| Compound | System | Method | Remark | Result |
|---|---|---|---|---|
| missing O atom near the interface of an Al₂SiO₅ film on GaN(0001) | 5.0 Å into the amorphous Al2SiO5 from interface 1, the Ga face, (0001), of GaN against Al2SiO5, at a site bonded to 2 Al + 1 Si, Fermi level at the VBM of GaN, against O2 molecules | r2SCAN meta-GGA | one site in one model; not converged with the cell's size; a lower structure may be missing; not checked against measurements | ΔEf, charge state +2 1.65 eV |
| Ga_Si near the Si₄O₅N₂/Si(001) interface | 1.6 Å into the amorphous Si4O5N2 from interface 2, at a site bonded to 1 N + 3 O, Fermi level at the VBM of Si, against α-Ga and Si | HSE06 hybrid DFT | one site in one model; a hybrid's energy for a metal is a doubtful reference; not checked against measurements | ΔEf, charge state -1 3.77 eV |
| SiH₂CH₃(ads) on (Co,Si)-terminated CoSi(100) (Si precoverage = 13.7 atoms/nm²) | 1.17 nm² cell | r2SCAN+rVV10//rev-vdW-DF2 | the same calculation in rev-vdW-DF2 missed its lab check on clean surfaces; the slab's lower magnetic state isn't used | E_f [CH₄(g)/SiH₄(g)/H₂(g) reference] -0.60 eV; change in adsorption energy relative to the clean surface (positive = weaker binding) 0.65 eV |
| a Mo vacancy near the interface of amorphous HfO2 on monolayer MoS2 | 3.1 Å into the monolayer MoS2 from interface 2, at a site bonded to 6 S, Fermi level at the VBM of monolayer MoS2, against bcc Mo | HSE06+D3(BJ) | one site in one model; the carrier is trapped on other atoms nearby; a hybrid's energy for a metal is a doubtful reference; not checked against measurements | ΔEf, charge state 0 7.99 eV; ΔEf, charge state -1 8.89 eV |
| CH₂ at Al-terminated ZrAl₃(110) (D0₂₃ phase) | - | r2SCAN+rVV10//rev-vdW-DF2 | the same calculation in rev-vdW-DF2 missed its lab check | formation energy w.r.t. CH₄(g) + H₂(g) 0.43 eV |
| F occupying the oxygen site in amorphous 3:1:1 In-Ga-Zn oxide | at an O site originally bonded to In at 2.06 Å, In at 2.06 Å, In at 2.17 Å, Fermi level at the conduction band minimum, against ½F2 and ½O2 | HISS | a learned potential made the glass; not checked against measurements; one site in one model; it settled at another place or with other bonds; includes a lasting rearrangement of the glass | ΔEf (charge +1) -1.63 eV |
| CH₃CHI adsorbed on Ru(0001) precovered with 2,3-dimethylbutadiene at 1.3 molecules per nm² | 1.59 nm² cell, dmbd: 2,3-dimethylbutadiene | optB88-vdW//rev-vdW-DF2 | the same calculation in rev-vdW-DF2 missed its lab check on clean surfaces | E_f [CH₄(g)/HI(g)/H₂(g) reference] 2.05 eV |
| Hf(CH₃O) on Si-terminated HfSi(210) (b < c < a setting) | - | RPBE//rev-vdW-DF2 | the same calculation in rev-vdW-DF2 missed its lab check | energy of formation from Hf(s), CH₄(g), H₂O(g) and H₂(g) 0.83 eV |
| O interstitial near the interfaces of a HfO₂/SiO₂/Si(001) gate stack | 2.0 Å into the amorphous SiO2 from interface 2, the first interface of SiO2 with HfO2, bonded to 2 Hf + 1 Si at charge -2, Fermi level at the VBM of Si, against O2 molecules | HSE06 hybrid DFT | one site in one model; the defect moves or rebonds away from this site; not checked against measurements | ΔEf, charge state -2 -1.90 eV |
| adsorbed Co(CH₃N(CH₂)CH₂CH₂N(CH₃)CH₃) fragment on the mixed Co–Si-terminated (110) facet of CoSi₂ | - | rev-vdW-DF2 | this method missed its lab check | energy of formation from Co(s), CH₄(g), NH₃(g) and H₂(g) 3.86 eV |
| SiH₂OC(CF₃)(CHC(CF₃)(O))(ads) on Ir(100) | - | RPBE//rev-vdW-DF2 | the same calculation in rev-vdW-DF2 missed its lab check | formation energy relative to H₂O(g), CH₄(g), SiH₄(g), HF(g) and H₂(g) 10.20 eV |
| SiHOCH(CH₃)₂ adsorbed on the (131) surface of C54-phase TiSi₂ with mixed Si/Ti termination (lattice parameters a < b < c) | - | r2SCAN+rVV10//rev-vdW-DF2 | the same calculation in rev-vdW-DF2 missed its lab check | ΔE_form (ref. CH₄(g), H₂O(g), SiH₄(g), H₂(g)) -0.33 eV |
| CH₂CC on the Si/Ti-terminated (0001) surface of Ti₅Si₃ | - | optB88-vdW//rev-vdW-DF2 | the same calculation in rev-vdW-DF2 missed its lab check; the program warned about an electronic state | formation energy w.r.t. CH₄(g) + H₂(g) 2.52 eV |
| O vacancy near the interface of SiO₂ on relaxed Si₀.₂₅Ge₀.₇₅(001) | 3.1 Å into the amorphous SiO2 from interface 1, at a site bonded to 2 Si, Fermi level at the VBM of Si0.25Ge0.75, against O2 molecules | HSE06 hybrid DFT | one site in one model; not checked against measurements | ΔEf, charge state 0 5.61 eV |
| near-interface H interstitial in the nitrided SiO₂/4H-SiC(112̄0) stack | 1.4 Å into the amorphous SiO2 from interface 1, bonded to 1 N at charge +1, bonded to 1 Si at charge -1, Fermi level at the VBM of 4H-SiC, against H2 molecules | r2SCAN meta-GGA | one site in one model; its depth differs with its charge; not checked against measurements | ΔEf, charge state +1 -1.00 eV |
| CH2C(C)CH adsorbed on Al/Cu-terminated θ-CuAl2(101) | - | optB88-vdW//rev-vdW-DF2 | the same calculation in rev-vdW-DF2 missed its lab check | formation energy w.r.t. CH₄(g) + H₂(g) 5.08 eV |